Simulation summary

## InScBN3 (space group Cm)
PBEsol results
volume: 11 Å³ per atom

## orthorhombic WMoS3O (space group Imma)
CHGNet 0.3.0 (machine-learned potential) results
volume: 18 Å³ per atom

## orthorhombic MgHg2ZnS4 (space group Pmm2)
MACE-MPA-0 (machine-learned potential) results
volume: 24 Å³ per atom

## tetragonal Al4P2AsSb (space group P-42m)
r2SCAN results
volume: 23 Å³ per atom

## Na4PtPdF12 (space group R-3m)
PBE results
volume: 14 Å³ per atom

## monoclinic SnSi5C4Ge2 (space group Cm), (010)-plane biaxial strain: +0.75%
SevenNet-l3i5 (machine-learned potential) results
volume: 15 Å³ per atom

## tetragonal ordered AlP0.8As0.2 (space group I-4), +1.2% [001] uniaxial strain
PBEsol results
volume: 21 Å³ per atom

## tetragonal CoPtNi2Al4 (space group I4/mmm), (001)-plane biaxial strain: -1.5%
SevenNet-l3i5 (machine-learned potential) results
volume: 13 Å³ per atom

## tetragonal DyCo2SnGe (space group I4mm)
PET-OMat-S (machine-learned potential) results
volume: 18 Å³ per atom

## Sn2Ge3Si3 (space group Pm), -1.2% biaxial strain in the (001) plane
PBE results
volume: 25 Å³ per atom

## rhombohedral Mn3FeGe4 (space group R3), pressure: 4 GPa
PET-OMat-S (machine-learned potential) results
volume: 13 Å³ per atom

## Hf3WO8 (space group Cmmm)
PET-MAD-S 1.6 (machine-learned potential) results
volume: 12 Å³ per atom